1. slab model of the monoclinic ZrO₂ (010) surface (P21/c, free-standing, 6 cation layers), 1 O replaced by NH on each surface per 27 Å² cell: PBEsol on r²SCAN+rVV10 geometries (remark: not checked against measurements) surface energy γ (mean of both faces, relative to the crystal and free NH3 and H2O at 0 K) 2.01 J m-2, excess energy over the bulk monoclinic (P21/c) polymorph and free NH₃ and H₂O molecules at 0 K 559.6 meV per cation, energy of reaction of the bare film with NH₃ to release H₂O, per O replaced by NH (exothermic if negative) 1.131 eV
2. unsupported 6-cation-layer HfO₂ (001) slab cleaved from the tetragonal P42/nmc phase, indexing cell: 3.6 × 3.6 × 5.2 Å, supercell: 1×2, surfaces: bare: PBEsol on r²SCAN+rVV10 geometries (remark: not checked against measurements; it may have no barrier to the lower form; only metastable) surface energy γ (mean of both faces) 1.45 J m-2, excess energy over the monoclinic bulk crystal (space group P21/c) 516.9 meV per cation, magnitude of the vacuum-level step across the film 0.00 eV